SiC (space group F-43m) (under a constant hydrostatic tension of 2 GPa) was studied in DFT-r2SCAN, where its a equals 4.368 Å. In experiments on SiC (β (3C), F-43m) at ambient pressure, a = 3.073, c = 7.57 Å (hexagonal setting of cubic cell).

Within DFT-r2SCAN, indium monophosphide (space group P6$_3$mc) (wurtzite, uniaxial tension along [0001], all other stress components relaxed) is found to have an ε$_{trans}$ (⊥ load, ⊥ [2$\bar{1}$$\bar{1}$0]) at ε$_{axial}$ = +1% of -0.2 %, an ε$_{trans}$ (⊥ load, ⊥ [2$\bar{1}$$\bar{1}$0]) at ε$_{axial}$ = +2.5% of -0.5 %, an ε$_{trans}$ (⊥ load, ⊥ [2$\bar{1}$$\bar{1}$0]) at ε$_{axial}$ = +5% of -1.0 %, an ε$_{trans}$ (⊥ load, ⊥ [2$\bar{1}$$\bar{1}$0]) at ε$_{axial}$ = +7.5% of -1.3 %, an ε$_{trans}$ (⊥ load, ⊥ [2$\bar{1}$$\bar{1}$0]) at ε$_{axial}$ = +10% of -1.6 % and an ε$_{trans}$ (⊥ load, ⊥ [2$\bar{1}$$\bar{1}$0]) at ε$_{axial}$ = +12.5% of -1.8 %.

The reaction Ga(OH)* + 2 F* → Ga vacancy + GaF2(OH)(g) at a top Ga atom (originally bonded to 5 F) on GaF$_3$(01$\bar{1}$2) surface at its five-coordinated site (2.01 nm² slab cell) was studied in rev-vdW-DF2//r2SCAN+rVV10 (remark: not checked against measurements), where its desorption energy (E$_{des}$) of the etch product equals 4.21 eV.

Within PBE0-D3(BJ)//ωB97X-D3(BJ), an intermediate in the gas-phase ligand-exchange reaction ReCl$_5$ + AlH(CH$_3$)$_2$ → ReHCl$_4$ + Al(CH$_3$)$_2$Cl (triplet, with both the old and the new bonds, off the path) (remark: not checked against measurements; strong spin-orbit coupling is left out) is found to have a H$_{rel}$ (298 K, separated reactants as zero) of -165.3 kJ mol⁻¹.

Within r2SCAN+rVV10//rev-vdW-DF2, the reaction Rh(CH2CHCH2)(CO)2* → Rh(CH2CHCH2)(CO)* + CO* on Si-terminated MnP-type RhSi(011) (axes b < a < c) precovered with 7.6 CH3 per nm² (slab cell with a surface area of 1.58 nm²) (remark: the same calculation in rev-vdW-DF2 missed its lab check on clean surfaces' barriers; the barrier may be far too high, as the path may not begin at the reactant's lowest pose; the layer rearranges into a higher form than its reference, and a lower one may exist; the search may have missed a lower arrangement of the layer) is found to have an E$_{TS}$ relative to the gas-phase reactant of -0.16 eV.

orthorhombic Pmc2₁ MgZnO$_2$ with Ce at 2.6×10²¹ cm⁻³ on 12.5% of Zn sites (non-SOC calculation, ordered alloy host at its undoped r2SCAN lattice constants, periodic neutral impurity array) was studied in LAK on r2SCAN geometries (remark: not checked against measurements), where its calculated forbidden energy gap of the dopant-free host equals 2.852 eV.

The substitutional Co-S pair (both on Cu sites) in copper (space group Fm$\bar{3}$m) (periodic simulation cell of 108 sites) was studied in PBEsol on rescaled r2SCAN geometries (remark: the same calculation in r2SCAN missed its lab check on indium's pairs in Cu and Ag), where its maximum binding energy among the configurations examined (attraction positive) equals 0.190 eV.

Within DFT-r2SCAN, an In atom (bonded to 5 O; 3.93 Å from the defect) at an O vacancy with one H 2.3 Å away (charge -1; as H on metal; the missing O was bonded to 1 In and 2 Ga; the metals nearest to the vacant site are Ga at 1.5 Å, Zn at 1.6 Å, Zn at 2.3 Å, Ga at 2.5 Å and Ga at 3.0 Å) in glassy InGaZnO$_4$ (remark: not checked against measurements; a learned potential made the glass; metals trap two of the electrons, and in HSE06 such forms are almost never as stable as charge +1; without the cell's charged background, about 0.2 eV higher per unit of positive charge; with the core hole its sign may differ) is found to have an In 1s BE shift (initial state only) vs. mean In BE of the defect-free film of 0.08 eV and an initial-state In 1s core-level shift (CLS) from the same atom's binding energy in the pristine structure of -0.17 eV.

diffusion of Si along the Cu(111)–β-Si$_3$N$_4$(0001) coincidence boundary (9:1 heterointerface supercell, azimuthal angle 0°, misfit strain of -0.3% and -0.3% accommodated in Si$_3$N$_4$) was studied in DFT-PBEsol (remark: the same calculation in r2SCAN missed its lab check; an idealized interface), where its Q = E$_f$ + E$_m$ along [$\bar{1}$01] (E$_f$ = 0 if no defect must form) equals 1.83 eV and its Q = E$_f$ + E$_m$ along [1$\bar{2}$1] (E$_f$ = 0 if no defect must form) equals 1.83 eV.

an O-containing N vacancy near the interface of a SiO$_2$ layer on Si$_3$N$_4$ (distance from interface 1 into the amorphous Si$_3$N$_4$: 0.7 Å) was studied in DFT-HSE06 (remark: one site in one model; this method missed its lab check), where its isotropic Si-29 hyperfine coupling constant of the atom with the largest spin density, charge state 0 equals -1282.9 MHz.

Within PBEsol + non-self-consistent spin-orbit coupling, a suspended (111)-oriented film, 0.68 nm in thickness, of platinum (space group Fm$\bar{3}$m) (slab of 3 atomic layers, ordered N adlayer (7.5 atoms/nm²) on the top surface, 300 K, transport along [1$\bar{2}$1]) (remark: not checked against measurements) is found to have a conductance per unit width in the ballistic limit (Fermi energy shifted by -0.2 eV) of 8.73 G₀/nm, a conductance per unit width in the ballistic limit (Fermi energy shifted by -0.1 eV) of 8.49 G₀/nm, a conductance per unit width in the ballistic limit (Fermi energy shifted by +0.1 eV) of 8.27 G₀/nm and a conductance per unit width in the ballistic limit (Fermi energy shifted by +0.2 eV) of 8.13 G₀/nm.

Within HSE06+D3(BJ), an O vacancy near the interface of amorphous HfO$_2$ on monolayer WS$_2$ (at a depth of 5.1 Å in amorphous HfO$_2$ from interface 2, 3-fold coordinated by Hf) (remark: one site in one model) is found to have a total spin magnetic moment (q = +1) of 1 Bohr magnetons, a d$_{min}$(Hf–Hf) across the vacancy, q = +1 of 3.56 Å and a maximum Hirshfeld spin moment on a single atom (Hf), charge state +1 of 0.28 Bohr magnetons.

One He atom in SiOCN (amorphous, 11 at% H, model formula Si$_{40}$O$_{40}$N$_{18}$C$_{10}$H$_{14}$) (at one cell's bottleneck, in a ring of 8 Si, 2 C, 1 N and 5 O atoms, centred 2.14 Å from the nearest atom of the undisturbed glass, closest contact He to H 2.19 Å, at the transition state) was studied in r2SCAN+rVV10 (remark: the glass is a bond-switching model), where its helium partial charge from Bader analysis equals -0.02 e, its Δr$_{max}$ of the host atoms equals 0.54 Å and its strain energy E$_{strain}$ of the host glass equals 0.09 eV.

Ti on Mg's site in MgO (space group Fm-3m) (net spin 0 μB at charge +2 and 1 μB at charge +1) was studied in DFT-HSE06 (remark: the carrier changes its orbital on the way; from an extrapolated curve; such barriers missed their lab check, and real ones can be far lower), where its classical thermal barrier for electron capture from the 1D configuration-coordinate model, starting charge state +2 equals 0.93 eV.

A chromium substitutional in carbon (space group Fd$\bar{3}$m) (lowest-energy structure taken separately for each charge) was studied in DD-r2SCAN, where its P$_{min}$ (q = -1, E$_F$ at VBM), lowest principal value of the elastic dipole tensor P$_{ij}$ (P > 0 for expansion) equals 27.7 eV, its P$_2$ (principal elastic dipole components ordered P$_1$ ≤ P$_2$ ≤ P$_3$, positive = expansive), q = -1, E$_F$ = E$_{VBM}$ equals 27.7 eV and its elastic dipole tensor, max. principal value (q = -1, E$_F$ at VBM, > 0 for expansion) equals 34.2 eV.

The reaction Zr(OCH3)* + F* + CH3OH(g) → Zr(OCH3)2* + HF(g) at the added Zr atom (originally bonded to 6 F) on β-ZrF$_4$(100) plus one ZrF$_4$ formula unit (1.54 nm² slab cell) was studied in ωB97M-V//r2SCAN+rVV10 (remark: not checked against measurements; a state may be metastable), where its energy of reaction for ligand uptake equals 0.11 eV.

gaseous Te(SiH3) (name: (silyl)tellurium) was studied in binary-encounter-Bethe (BEB) theory on G0W0 levels//ωB97X-D3(BJ) (remark: not checked against measurements), where its electron energy at the ionization cross section maximum equals 52 eV.

An O atom (bonded to 2 Ga and 1 Zn; 3.01 Å from the defect) at an O vacancy (charge +2; the missing O was bonded to 2 Ga and 1 Zn; nearest metals Ga at 2.0 Å, Zn at 2.5 Å, Zn at 3.1 Å, Ga at 3.2 Å and Zn at 3.4 Å) in a-InGaZnO (In:Ga:Zn = 1:3:6) was studied in DFT-r2SCAN (remark: such values missed their lab check; a learned potential made the glass; includes a lasting rearrangement of the glass), where its oxygen-17 quadrupolar coupling C_Q equals 4.31 MHz and its quadrupole asymmetry parameter η equals 0.72.

Within LC-ωPBE-D3(BJ)/SMD//B3LYP-D4, the aqueous reaction SiF$_2$NH(SiH$_2$NH)$_3$ (ring cluster model of silicon nitride) + OH⁻ with Si–N cleavage at SiF$_2$-NH (3 additional explicit water molecules, 1 M etchant, associative pathway, not the lowest path found) (remark: this method missed its lab check; ωB97M-V's Si-N barriers are far below those from measured etch rates) is found to have an effective activation Gibbs energy at 25 °C (maximum rise above the lowest preceding minimum, reactants included) of 60.8 kJ mol⁻¹.

Within RPBE on r2SCAN geometries, silicon diffusion by exchange with a vacancy in zirconium boride (space group P6/mmm) (Zr-site species + V_Zr pair, chemical-potential range cut off by elemental precipitation or spontaneous vacancies, stability against other compounds not imposed) (remark: the same calculation in r2SCAN missed its lab check; may not be converged with the cell's size; diffusion in real samples may be far faster) is found to have a Q with thermal equilibrium vacancies (Zr-rich limit) of 8.31 eV and a Q with thermal equilibrium vacancies (B-rich limit) of 5.32 eV.

Within r2SCAN with half a core hole, an O atom (neighbours Ga at 1.82 Å (which has 4 O), Zn at 1.95 Å (4 O), Ga at 2.01 Å (4 O); 2.88 Å from the defect) at an O vacancy (charge 0; the missing O was bonded to 3 Ga; nearest metals Ga at 1.5 Å, Ga at 1.5 Å, Ga at 2.0 Å, Ga at 3.2 Å and Zn at 3.3 Å) in a-GaZnO (Ga:Zn = 5:1) (broadening = 1 eV, energy calibrated to expt. ZnO peak) (remark: not checked against measurements; a learned potential made the glass) is found to have an O K-edge σ$_{abs}$ at peak 1 of 2 of 1.36 Mb and a cross section at the 2nd of 2 maxima in the O K-edge NEXAFS of 0.91 Mb.

An O atom (neighbours Ga at 1.81 Å (which has 4 O), In at 2.15 Å (6 O), In at 2.17 Å (4 O); 2.85 Å from the defect) at an O vacancy holding one H (charge -1; as H on metal; the missing O was bonded to 2 In, 1 Ga and 1 Zn; nearest metals Ga at 2.1 Å, In at 2.1 Å, Zn at 2.5 Å, In at 2.5 Å and In at 3.6 Å) in a-InGaZnO (In:Ga:Zn = 3:2:1) was studied in DFT-r2SCAN (remark: such values missed their lab check; a learned potential made the glass; metals trap two of the electrons, and in HSE06 such forms are almost never as stable as charge +1; includes a lasting rearrangement of the glass), where its oxygen-17 quadrupolar coupling C_Q equals 4.93 MHz and its quadrupole asymmetry parameter η equals 0.32.

A surface Ti atom (bonded to 5 O, and to O of the adsorbate; 1.6 Å below the adsorbate-free surface's top heavy atom) beside intact adsorbed H2O2 on hydroxylated (001) surface of anatase TiO$_2$ with 4.7 terminal OH groups per nm² (adsorbed at an areal density of 0.78/nm²) was studied in r2SCAN ΔSCF on r2SCAN+rVV10 geometries (remark: the real surface's full reconstruction is left out; its calibration, in a metal, may not carry over; less sure for a transition metal in a compound), where its Ti 2p3/2 binding energy (referenced to the vacuum level of the adsorbate-free surface, calibrated to one measured line) equals 463.48 eV.

Within ωB97M-V//ωB97X-D3(BJ), the gas-phase dissociative electron attachment e⁻ + MnCp(CO)2(PF3) → Mn(CO)2(PF3)⁻ + Cp (remark: not checked against measurements; the double hybrid and the other functionals disagree; a ground state's spin is unsure; spin-contaminated) is found to have a minimum energy thermochemically required for the reaction at 0 K of 3.39 eV.